{"compound": "diamond cubic Si", "space_group": "Fd-3m", "expt.": "longitudinal speed of sound = 9.04 km/s, transverse speed of sound = 5.5 km/s, Debye temperature = 645 K (cubic, single crystal)", "method": "DFT-LDA", "polycrystalline longitudinal sound velocity [km/s]": 8.654, "polycrystalline transverse sound velocity [km/s]": 5.130, "θD^el [K]": 623.8}